First-principles data

Compound	Space group	System	Theory	Remark	Result
MoOCl4 adsorbed on the clean Cu(111) surface	-	coverage 1.14 per nm², intact	RPA@PBEsol//r2SCAN+rVV10	not checked against measurements; the RPA's k-mesh may be too coarse; at best metastable, as a reacted form is lower in r2SCAN+rVV10	E_ads (negative for stable adsorption) -2.84 eV
gas-phase dissociative electron attachment e⁻ + iPr-amd → CH3CNCH(CH3)2 + NiPr⁻	-	parent molecule: the neutral radical of the N,N'-diisopropylacetamidinato ligand	B2GP-PLYP-D3(BJ)//ωB97X-D3(BJ)	not checked against measurements	thermochemical reaction threshold ΔE(0 K) 3.07 eV
hexagonal MoP	No. 187	H bound to the P vacancy	RPBE on rescaled r2SCAN geometries	not checked against measurements	log10 of the vacancy-to-host-atom ratio at which half of the hydrogen is trapped at 100 °C -12.2; log10 of the vacancy-to-host-atom ratio at which half of the hydrogen is trapped at 400 °C -7.2; log10 of the vacancy-to-host-atom ratio at which half of the hydrogen is trapped at 800 °C -4.9
stack of 3 WS2 monolayers arranged AbA, BcB, CaC from bottom to top	-	sites lettered from the bottom, anions in capitals	HSE06 on r2SCAN+rVV10 geometries	not checked against measurements	CBM weight on layer 2 from the bottom 0.00 %; CBM weight on layer 3 from the bottom 0.00 %
wurtzite AlN	No. 186	Al_i center, in its lowest form at each charge	DD-r2SCAN	not checked against measurements	minimum principal component of the elastic dipole tensor for q = 0 (positive = expansive) 12.9 eV; second-largest principal component of the elastic dipole tensor for charge state 0 (positive if the defect expands the lattice) 18.7 eV; elastic dipole tensor, max. principal value (q = 0, > 0 for expansion) 43.7 eV
amorphous GaZnO_x (Ga/Zn = 5/1)	-	O atom (bonded to 3 Ga at 1.83 to 1.92 Å), defect-free, quenched sample 2	r2SCAN with semicore states	such values missed their lab check; a learned potential made the glass	¹⁷O NMR quadrupolar coupling parameter C_Q 6.15 MHz
half-Heusler MgAuSn	-	-	PBEsol + Boltzmann transport with electron-phonon scattering	the same calculation in r2SCAN missed its lab check on Hall coefficients for a constant mean free path	low-field Hall coefficient R_0 at T = 295 K 2.80 ×10⁻¹⁰ m³/C; 295 K carrier Hall mobility (phonon scattering only) 39 cm²/(V s)
reduced-density amorphous InGaZnO4 (ρ = 5.24 g cm⁻³)	-	Ga atom (with a share of the trapped electrons; neighbours O at 1.91, 1.93 and 1.94 Å; nearest metal Zn at 2.57 Å; 1.86 Å from the defect) at an O vacancy (charge 0; the missing O was bonded to 1 In, 2 Ga and 1 Zn; nearest metals Zn at 1.7 Å, Ga at 1.8 Å, Ga at 1.9 Å, In at 2.5 Å and Zn at 3.7 Å)	HSE06 on r2SCAN geometries	such values missed their lab check; a learned potential made the glass	nuclear quadrupole coupling constant C_Q of ⁷¹Ga -17.8 MHz; EFG asymmetry parameter η 0.69
electron-impact ion-pair formation from gas-phase SbCl2(SH) giving SbCl(SH)⁺ and Cl⁻	-	-	r2SCAN-D4//ωB97X-D3(BJ)	not checked against measurements	thermochemical reaction threshold ΔE(0 K) 7.56 eV
polar orthorhombic (Pca21) Hf0.5Zr0.5O2 with In on 6.25% of the cation sites and Ta on 6.25% of the cation sites	-	stress-free, one quasi-random Hf14Zr14In2Ta2O64 cell, uniform polarization reversal with oxygen crossing the cation planes, through Pbcm	r2SCAN+rVV10	not checked against measurements	polarization switching barrier 144.2 meV per formula unit; energy of the switched state referenced to the as-built state, dopants staying on the same sites 0.7 meV per formula unit; ½ΔP on switching, c-axis component 67.7 μC cm⁻²
RuCp2 adsorbed on θ-TaN(0001), with a full layer of NH in the places of the next N	-	coverage 1.12 per nm², intact	r2SCAN+rVV10	an idealized termination	E_def(surface) 0.02 eV; adsorbate contribution to the deformation energy 0.00 eV; adsorbate-slab interaction energy, excluding deformation energies -0.65 eV; non-local van der Waals contribution to the adsorption energy -0.51 eV
parallel bilayer of GaS on H-MoTe2 in AbA AbbA stacking	-	sites lettered from the bottom, anions in capitals, strained to a common lattice	HSE06-D3(BJ) on r2SCAN+rVV10 geometries	not checked against measurements; sensitive to the layer spacing, which this method didn't relax	energy relative to AbA BccB stacking 126.92 meV per unit cell
YAG (Y3Al5O12)	-	Zr_Al center, on the 16a site with 6 O neighbours at a mean 1.92 Å, with the pure elements as reservoirs	r2SCAN with HSE06 band edges	not checked against measurements	midgap formation energy -1.11 eV; most stable charge state with the Fermi level at midgap 1 e
bare Mo(110)	-	reaction C2H5S* → C2H5* + S* at a full inhibitor layer of ethanethiol (bound by EtSH → C2H5S* + ½ H2; 5.9 per nm²), 1.54 nm² cell	RPBE//r2SCAN+rVV10	r2SCAN+rVV10 missed its lab check on layers' densities and losses; the products may lie far above their lowest places	reaction energy to the adsorbed products 0.74 eV
Cu substituting for Al at the (101)[010] symmetric tilt grain boundary in θ-CuAl2	-	substituting for Al 1.8 Å from the boundary plane, one antisite atom per 0.92 nm²	DFT (r2SCAN)	not checked against measurements; a lower structure of the clean boundary exists	E_seg relative to a substitutional site in bulk CuAl2 (negative if bound) -0.12 eV
BPSG (Si28B6P4O75 model, Si:B:P = 14:3:2)	-	one Kr atom, at one cell's lowest site, centred 2.9 Å from the nearest atom of the undisturbed glass, closest contact Kr to O 3.12 Å	rev-vdW-DF2 on r2SCAN+rVV10 geometries	not checked against measurements; the glass is a bond-switching model	ΔE_sol (free gas → dissolved state, negative if exothermic) -0.12 eV
diamond cubic Si	Fd-3m	Nb on Si's site, charge -1, spin 1, about Td symmetry	r2SCAN on HSE06 geometries	-	total spin population on the Nb atoms 1.32 electrons; total spin population on the Si atoms 0.68 electrons
Ca-substituted perovskite SrTiO3 (4 Ca on Sr sites per 8 formula units)	-	one quasi-random cell, (001) film at -1% biaxial strain, space group Pm, pseudocubic axes a ≤ b	DFT (PBEsol)	not checked against measurements; the perovskite cell's tilts and polarity may come from its cation order; for one orientation of the dopants; the cell is polar, so this may be a frozen ferroelectric's response; omits the quantum motion that keeps real SrTiO3 non-polar; includes local shifts around the defects	polarization P from ionic displacements and formal charges 18.6 μC cm⁻²
monoclinic HfO2	No. 14	baddeleyite structure, axes a < b < c, β = 100°, in tension along [10-1], other stresses relaxed	DFT (r2SCAN)	-	lowest phonon frequency at 10% tensile strain (small-supercell wavevectors, translational modes excluded, negative if imaginary) 2.44 THz
clean Ge(001)-(2×1)	-	reaction PH3(g) → PH2* + H* (dissociative adsorption; PH2 goes to the Ge atom and H to the P atom) at the two atoms of one dimer (bare Ge and bare P), 2.56 nm² cell	r2SCAN+rVV10	-	zero-point vibrational energy (ZPVE) correction to the TS energy, relative to the separated reactants -0.02 eV; zero-point energy correction to the reaction energy from the separated reactants to the product 0.07 eV
aqueous conversion of [TiO(C7H3NO4)(H2O)3] (pentagonal bipyramidal, singlet, ligand bound by 2 carboxyl O and 1 ring N) to [Ti(C7H3NO4)(OH)2(H2O)] (octahedral, singlet, ligand bound by 2 carboxyl O and 1 ring N)	-	balanced by liquid water; ligand, in any protonation state: dipicolinate	ωB97M-V/SMD//B3LYP-D4 with no outer waters	not checked against measurements	standard Gibbs energy change (ΔG°, 25 °C) -2.9 kJ mol⁻¹
H-precovered Si(001)-(2×1), reaction site excepted, with one P atom as the nearest non-bonded top-layer neighbour of like type	-	reaction Si2H6(g) → SiH3* + SiH3* (dissociative adsorption) at the two atoms of one dimer (bare Si and bare Si), no H on P, 2.36 nm² cell	HSE06-D3(BJ)//r2SCAN+rVV10	r2SCAN+rVV10 missed its lab check on barriers	ΔE‡ (from the adsorbed state) 0.58 eV; transition-state energy relative to the separated reactants -0.07 eV; reverse barrier 2.82 eV; overall kinetic barrier (largest cumulative energy climb between any state and a later one) 0.58 eV
CH3C(CH)CH3 adsorbed on Al-terminated γ-TiAl(110)	-	-	rev-vdW-DF2	this method missed its lab check	E_f (vs. CH4(g), H2(g)) 3.01 eV
the gas-phase dissociative electron attachment e⁻ + RhF(OH) → RhF + OH⁻	-	-	CCSD(T)//ωB97X-D3(BJ)	not checked against measurements	thermochemical reaction threshold ΔE(0 K) 1.72 eV
B (interstitial) at the Al3Sc/TiN coincidence interface ((111)∥(111), N-terminated TiN)	-	one solute atom per 0.87 nm², matched at 1:4 surface cells, rotated by 0°, TiN strained by -3.4% and -3.4%	DFT (r2SCAN)	not checked against measurements; an idealized interface, with no sites tried inside the TiN; the conductor would break within itself first	free-surface segregation energy (interstitial, bulk Al3Sc reference, solute on the Al3Sc fracture face, negative = binding) -1.05 eV
lone Cs atom on a substrate-free pristine 1H-WS2 single layer	-	-	HSE06+rVV10 on r2SCAN+rVV10 geometries	not checked against measurements	permeation barrier across the sheet, referenced to the landing site 14.72 eV; through-plane migration barrier across the sheet from the deepest site 14.75 eV
V–Te pair (neutral atoms, isolated)	-	lowest electronic state found, relative to the separate atoms	scalar-relativistic LDA	not checked against measurements	E_int at R = 2.2 Å -4.194 eV
P4mm BaTiO3(001) ferroelectric capacitor with NiO2-terminated LaNiO3(001) top and bottom electrodes in short circuit	-	17 cation planes thick, ending in BaO, cubic perovskite LaNiO3 strained to fit the film, abrupt single-domain model, planes counted from the interface that the polarization points away from	r2SCAN+rVV10	not checked against measurements	electronic density of states D(E_F) in cation layer 13 2.2e-05 per eV per cation; electronic density of states D(E_F) in cation layer 14 0.0031 per eV per cation; electronic density of states D(E_F) in cation layer 15 0.00024 per eV per cation; electronic density of states D(E_F) in cation layer 16 0.031 per eV per cation; electronic density of states D(E_F) in cation layer 17 0.0025 per eV per cation
bare Cu2O(111)	-	ordered monolayer of the phosphonic acid C12H11O3P (R-PO(OH)2 → RPO3H* + H*, R = biphenyl-4-yl, H* on a surface anion)	r2SCAN+rVV10 on rev-vdW-DF2 geometries	this kind of calculation missed its lab check; a non-stoichiometric surface may be more stable; at one density or more, not every molecule is bonded to the surface; at one density or more, protons moved, so the layer isn't quite the equation's product; at one density or more, includes a rearrangement of the surface	packing density with the lower energy per molecule (3.23 vs. 4.84) 3.23 molecules/nm²
bare Au(111)	-	ordered monolayer of the thiol C12H26S (R-SH → RS* + ½ H2, R = dodecyl), 4.58 molecules per nm², 1 per cell	rev-vdW-DF2	this kind of calculation missed its lab check; without the metal adatoms that real thiolates bind; without the herringbone reconstruction	ML thickness (top atom of uncoated substrate to top atom of film, leaving out H) 14.2 Å
gaseous WI5	-	name: tungsten pentaiodide	ωB97M-V//ωB97X-D3(BJ)	not checked against measurements; unsure, as CCSD(T) disagrees; a ground state's spin is unsure; the ion may have a lower form	adiabatic IE 8.21 eV
CH3C(CH)N/Co(0001)	-	-	optB88-vdW//rev-vdW-DF2	the same calculation in rev-vdW-DF2 missed its lab check	formation energy relative to CH4(g), NH3(g) and H2(g) 2.75 eV